Computed values

Within HSE06-D3//r2SCAN+rVV10, AlMe2(OiPr) adsorbed on Si(110), with one H on each top Si atom (undissociated, 0.80 molecules/nm²) (remark: not checked against measurements; counts from the monomer, though the vapour can be largely dimers) is found to have an E$_{ads}$ (negative for stable adsorption) of -0.66 eV.

Within r2SCAN+rVV10, SiPh(OMe)3 adsorbed on α-cristobalite SiO2(101) with 2.4 OSiMe3 and 2.4 OH per nm² (undissociated, 0.61 molecules/nm²) (remark: not checked against measurements; one of several forms of this termination) is found to have an E$_{ads}$ (negative for stable adsorption) of -0.86 eV.

Within HSE06-D3//r2SCAN+rVV10, SiHCl$_3$/m-ZrO$_2$(-111) (clean surface) (undissociated, 0.75 molecules/nm²) (remark: not checked against measurements; at best metastable, as a reacted form is lower in r2SCAN+rVV10) is found to have an E$_{ads}$ (negative for stable adsorption) of -1.86 eV.

CH$_3$N(CH$_3$)CH$_2$CHNCH$_3$ adsorbed on the (111) facet of CoSi$_2$ with Si as the terminating layer was studied in rev-vdW-DF2 (remark: this method missed its lab check), where its adsorption energy (negative values indicate binding) equals -2.07 eV and its formation energy referenced to gas-phase CH$_4$, NH$_3$ and H$_2$ equals 3.94 eV.

H2O adsorbed on bare zinc-blende ZnS(110) (undissociated, 0.82 molecules/nm²) was studied in r2SCAN+rVV10 (remark: this method missed its lab check), where its E$_{ads}$ (negative for stable adsorption) equals -0.98 eV.

Within ωB97M-V//r2SCAN+rVV10, SiMe3(NEt2) adsorbed on amorphous HfO2 with 6.7 OH per nm² (undissociated, 0.84 molecules/nm²) (remark: not checked against measurements; one small patch, and a learned potential made the glass) is found to have an E$_{ads}$ (negative for stable adsorption) of -1.15 eV.

CuCl adsorbed on Al-terminated θ-CuAl2(001) precovered with 6.8 CH3 per nm² (1.46 nm² cell) was studied in RPBE//rev-vdW-DF2 (remark: the same calculation in rev-vdW-DF2 missed its lab check on clean surfaces; the surface itself rearranges; the layer rearranges into a higher form than its reference, and a lower one may exist; an adsorbed state may be short-lived), where its adsorption energy (negative values indicate binding) equals -1.99 eV and its ΔΔE_ads vs. clean surface (positive = weaker binding) equals 0.74 eV.

Within RPBE-D3//r2SCAN+rVV10, Br$_2$ adsorbed on the hydroxylated α-Al$_2$O$_3$ (0001) surface (15.3 bridging OH nm⁻²) (undissociated, 0.73 molecules/nm²) (remark: not checked against measurements) is found to have an E$_{ads}$ (negative for stable adsorption) of -0.76 eV.

Ru(C6H6)(chd) adsorbed on Ru(10-15) (chd: 1,3-cyclohexadiene) was studied in optB88-vdW//rev-vdW-DF2 (remark: the same calculation in rev-vdW-DF2 missed its lab check; some starts fell apart, so it may be short-lived), where its adsorption energy (negative values indicate binding) equals -3.79 eV and its formation energy w.r.t. Ru(s) + CH$_4$(g) + H$_2$(g) equals 9.94 eV.

Within ωB97M-V//r2SCAN+rVV10, adsorbed H$_2$O$_2$ on β-Si$_3$N$_4$(0001) with surface densities of 6.0 nm⁻² OH and 6.0 nm⁻² NH (undissociated, 0.67 molecules/nm²) (remark: not checked against measurements; the surface is metastable, as it has a lower form) is found to have an E$_{ads}$ (negative for stable adsorption) of -0.68 eV.

Within HSE06-D3//r2SCAN+rVV10, AlCl3 adsorbed on fluorinated anatase TiO2(001), with 4.7 terminal F per nm² (coverage 0.78 per nm², intact) (remark: not checked against measurements; the real surface's reconstruction is left out; counts from the monomer, though the vapour can be largely dimers) is found to have an E$_{ads}$ (negative for stable adsorption) of -1.62 eV.

Within HSE06-D3//r2SCAN+rVV10, Pt(MeCp)Me3 adsorbed on Si0.5Ge0.5(100), with OH on each dimer's Si and H on its Ge, on alternate sides of the row (undissociated, 0.82 molecules/nm²) (remark: not checked against measurements; one random arrangement of the alloy) is found to have an E$_{ads}$ (negative for stable adsorption) of -0.84 eV.